Compound & Symmetry & Theory & Remark & Formation enthalpy [eV atom⁻¹] \\
\hline
trigonal Ga$_3$In$_3$Sc$_2$N$_8$ & P3m1 & DFT-r2SCAN & - & -0.69 \\
trigonal TiSb$_2$Rh$_9$ & P$\bar{3}$m1 & r2SCAN+SOC & - & -0.39 \\
monoclinic GaAl$_3$GeAs$_2$Se & Cm & DFT-r2SCAN & - & -0.50 \\
orthorhombic WNb$_2$ZrP$_4$ & Pmm2 & DFT-r2SCAN & - & -0.98 \\
monoclinic BiMn$_3$I$_3$ & Pm & DFT-HSE06 & not the ground state; doubtful: it relaxed to a cell whose proportions differ from the given one's by over 8% & -0.57 \\
CdZn4O5 & I4/mmm & DFT-r2SCAN & - & -1.42 \\
orthorhombic Zn$_3$S$_2$Se & Immm & DFT-r2SCAN & - & -0.63 \\
PtAl3 & P63/mmc & r2SCAN+rVV10 & - & -0.50 \\
orthorhombic Ga$_3$PtPd$_2$Zr$_3$Li$_3$ & Imm2 & DFT-PBEsol & - & -0.73 \\
orthorhombic Zn$_3$HgS$_2$Se$_2$ & Pmm2 & PET-OMat-S (machine-learned potential) & - & -0.59 \\
orthorhombic CdGePAs & I2$_1$2$_1$2$_1$ & DFT-r2SCAN & - & -0.15 \\
orthorhombic AlAgZr$_2$ & Pmm2 & DFT-PBEsol & - & -0.25 \\
cubic Sc$_3$CdN & Pm$\bar{3}$m & optB88-vdW & - & -1.11 \\
trigonal Ta$_2$Te$_3$Se & P$\bar{3}$m1 & DFT-r2SCAN & doubtful: it includes the strain energy of another functional's geometry & -0.51 \\
monoclinic GaHg$_2$CuTe$_3$S & Cm & r2SCAN+SOC & - & -0.30 \\
trigonal ZrTa$_5$CN$_2$ & P3m1 & DFT-r2SCAN & - & -0.94 \\
tetragonal V$_2$Hf$_2$CN$_3$ & P4/mmm & DFT-PBEsol & - & -1.25 \\
Ba2AuAs & R-3m & MS2 & doubtful: it includes the strain energy of another functional's geometry & -0.86 \\
monoclinic SnCO$_2$Cl & C2/m & SevenNet-0 (machine-learned potential) & - & -1.21 \\
trigonal IrPbKH$_6$ & P3m1 & PBEsol+SOC & doubtful: it includes the strain energy of another functional's geometry & -0.16 \\
rhombohedral IrCo$_3$Sc$_2$ & R$\bar{3}$m & DFT-HSE06 & - & -0.09 \\
TaNiCo3Cu & R3m & DFT-PBEsol & - & -0.04 \\
orthorhombic In$_2$Mg & Cmmm & r2SCAN+D3(BJ) & - & -0.09 \\
rhombohedral In$_8$P$_7$As & R3m & DFT-r2SCAN & - & -0.38 \\